First-principles data

According to ωB97X-D3(BJ), the gas-phase reaction Hf(N(CH3)2)3Cp + cyclo[NHSiH2NHSiH2] → Hf(NHSiH2NHSiH2N(CH3)2)(N(CH3)2)2Cp (second reactant: a molecular model of a silazane ring of two Si; surface modeled: silicon nitride) (remark: a structure keeps a stray imaginary mode) has an internuclear distance of the reacting Si–N bond in the second reactant of 1.73 Å, a MBO of the reacting Si–N bond in reactant 2 of 1.05 and a reaction-site Si charge in the second reactant from Hirshfeld population analysis of 0.42 e.
According to DFT (r2SCAN), the F-43m phase of GaSb with Mg-for-Ga substitution at 6.25% of the Ga positions (doping level 1.1×10²¹ cm⁻³) (periodically arranged neutral impurities, cell dimensions from r2SCAN+rVV10 for the undoped crystal, no spin-orbit interaction) (remark: not checked against measurements) has a free-hole density normalized to the dopant density (p/N_dop) of 1.
According to r²SCAN-D4//ωB97X-D3(BJ), the vapor-phase conversion of RhHF5 and SiH4 into RhH2F4 and SiH3F by exchange of ligands (remark: not checked against measurements; a species has a lower, rearranged form; a species is a high-lying quartet, not what would really form) has a 298 K reaction enthalpy of -121.1 kJ/mol.
At the HSE06 on r²SCAN+rVV10 geometries level, Ge-doped Pbcn Hf0.75Zr0.25O2 (3.12 cat.% Ge) (zero pressure, one Hf23Zr8GeO64 SQS) (remark: not checked against measurements) shows an energy difference from the polar Pca2_1 phase, E − E(Pca2_1) of -6.0 meV per formula unit.
At the HISS level, substitutional Si on the C site near the interface of SiO2 on the polar faces of 4H-SiC, model 3 (interface 1: SiO2 on Si-face 4H-SiC(0001), depth in SiC: 6.4 Å, nearest neighbors of site: 4 Si) (remark: one site in one model; shallow levels aren't counted) shows a stable charge state at the VBM of 4H-SiC of 1 e and a stable charge state for E_F at the 4H-SiC conduction band minimum of 0.00 e.
At the CCSD(T)//ωB97X-D3(BJ) level, the gas-phase ion-pair formation e⁻ + Si(NEtMe)(OMe)2 → Si(OMe)2⁺ + NEtMe⁻ + e⁻ (remark: not checked against measurements) shows a 0 K thermochemical threshold energy of 9.91 eV.
At the HSE06-D3(BJ)//r²SCAN+rVV10 level, the reaction Zr(NMe2)2* + 2 F* → Zr vacancy + ZrF2(NMe2)2(g) at a top Zr atom (originally bonded to 6 F) on ZrF4(-111) in the β phase (1.80 nm² surface cell) (remark: not checked against measurements; a state may be metastable) shows an energy change on desorption of the etch product of 2.67 eV.
According to ωB97X-D3(BJ), the gas-phase reaction between Al(CH3)2Cl and SiHCl yielding the insertion product Al(SiHCl2)(CH3)2 has an Al–Cl interatomic distance for the bond that reacts in the first reactant of 2.11 Å, an Al–Cl Mayer bond order in the first reactant (reacting bond) of 1.14 and a net charge on the Al atom in reactant 1 by Hirshfeld partitioning of 0.58 e.
According to transition-state theory with Eckart tunneling on PW6B95-D3(BJ)//ωB97X-D3(BJ), the silyl-transfer reaction Rh(CH2CHCH2)3 + Si2Cl6 → Rh(CH2CHCH2)2(SiCl3) + SiCl3CH2CHCH2 in the gas phase (remark: not checked against measurements; part of the path wasn't followed, so the barrier may be higher) has a log₁₀[k_∞(100 °C)/(cm³ molec⁻¹ s⁻¹)] of -31.2, a log₁₀[k_∞(200 °C)/(cm³ molec⁻¹ s⁻¹)] of -28.1, a log₁₀[k_∞(300 °C)/(cm³ molec⁻¹ s⁻¹)] of -26.0 and a log₁₀[k_∞(400 °C)/(cm³ molec⁻¹ s⁻¹)] of -24.6.
According to r²SCAN+rVV10, one W adatom at the triangular-microfaceted B step of the Ir(111) surface (remark: the adatom is metastable, as it's lower once it enters or rearranges the surface; the program warned about an electronic state) has a relative energy of the lower-edge step site (terrace = 0) of -1.123 eV.
At the hybrid DFT (HSE06) level, Li on Ga's site next to Mn on Ga's site in wurtzite GaN (P63mc) (charge -2, spin 2, about Cs symmetry, nucleus: Ga with 4 N at 1.93 to 1.96 Å, 3.23 Å from the atom with the most spin, mean of 2 alike) shows a nuclear quadrupole coupling constant (NQCC) of gallium-69 of -7.28 MHz, a η of 0.34, an atomic spin population (Voronoi partitioning) of 0.008 electrons, an integrated s spin density inside the atomic PAW sphere of 0.003 electrons, a net p-electron spin within the atom's projector augmented-wave sphere of 0.003 electrons and a d-orbital spin population in the atom's PAW sphere of 0.002 electrons.
At the TASK level, N on Si's site near the interface of SiO2 on Si(001) (model 2) (3.1 Å on the silicon side of interface no. 1) (remark: one site in one model; shallow levels aren't counted) shows an energetically favored charge state with E_F at the VBM of silicon of 0.00 e and an equilibrium charge state at E_F = E_C in Si of -1 e.